Simulation summary

Q: What does PBEsol give for TiSi (Cmmm) (+1.5% uniaxial strain along [001], other dimensions held)?
A: The lowest optical phonon at the zone centre (negative if imaginary) is 142.0 cm⁻¹.

Task: estimate the r2SCAN result for MgNiGa intermetallic (No. 107).
Answer: lowest optical phonon at the zone centre (negative if imaginary) 172.8 cm⁻¹

Q: What does CHGNet 0.3.0 (machine-learned potential) give for BiLiO₆Si₂ (No. 146)?
A: The lowest optical phonon at the zone centre (negative if imaginary) is 116.5 cm⁻¹.

Q: What does PET-OMat-S (machine-learned potential) give for Ag₂Cu₃PdSn₂ intermetallic (No. 6)?
A: The lowest optical phonon at the zone centre (negative if imaginary) is 59.23 cm⁻¹.

Q: What does r2SCAN+D4 give for C6H8F4Hg2N2 (P-1)?
A: The lowest optical phonon at the zone centre (negative if imaginary) is 40.94 cm⁻¹, the mean electronic relative permittivity is 3.100 and the long-wavelength refractive index (mean over directions) is 1.761.

Task: estimate the EAM (force field) result for Ni₃Cu₅ intermetallic (No. 99).
Answer: lowest optical phonon at the zone centre (negative if imaginary) 130.1 cm⁻¹

Q: What does PET-OMat-S+D3(BJ) (machine-learned potential) give for Ag2LaSbTe3S (Pm)?
A: The lowest optical phonon at the zone centre (negative if imaginary) is 29.60 cm⁻¹.

Task: estimate the SevenNet-0 (machine-learned potential) result for Eu₂Zn₇Al intermetallic (No. 115).
Answer: lowest optical phonon at the zone centre (negative if imaginary) 40.15 cm⁻¹

Task: estimate the r2SCAN result for indium copper aluminum oxide (InCuAl₂O₄) (No. 187) (uniaxially strained by -1.5% along [11-20]).
Answer: lowest optical phonon at the zone centre (negative if imaginary) 60.82 cm⁻¹

Task: estimate the PBEsol result for HfZrO4 (P-4m2) (-1.2% biaxial strain in the (001) plane).
Answer: lowest optical phonon at the zone centre (negative if imaginary) 117.4 cm⁻¹, mean electronic relative permittivity 5.357, long-wavelength refractive index (mean over directions) 2.315 and birefringence (extraordinary less ordinary index) -0.086

Task: estimate the SevenNet-l3i5 (machine-learned potential) result for Sc₅RhZn₄ intermetallic (No. 123).
Answer: lowest optical phonon at the zone centre (negative if imaginary) 48.41 cm⁻¹

Task: estimate the PBEsol result for thallium niobium oxide (Tl₃NbO₄) (No. 121).
Answer: lowest optical phonon at the zone centre (negative if imaginary) -86.68 cm⁻¹, mean electronic relative permittivity 5.202, long-wavelength refractive index (mean over directions) 2.281 and birefringence (extraordinary less ordinary index) -0.008

Q: What does PET-OMAD-S (machine-learned potential) give for TiTaAl (P63/mmc)?
A: The lowest optical phonon at the zone centre (negative if imaginary) is 76.30 cm⁻¹.

Task: estimate the r2SCAN+D3(BJ) result for C₆Cl₂N₂S₄ (No. 14).
Answer: lowest optical phonon at the zone centre (negative if imaginary) 27.24 cm⁻¹

Q: What does PET-MAD-S 1.6 (machine-learned potential) give for Cl₂IKLi₂ (No. 121)?
A: The lowest optical phonon at the zone centre (negative if imaginary) is 38.17 cm⁻¹.

Task: estimate the PBEsol result for Al₂Ir₂MnNiZr₂ (No. 115).
Answer: lowest optical phonon at the zone centre (negative if imaginary) 96.30 cm⁻¹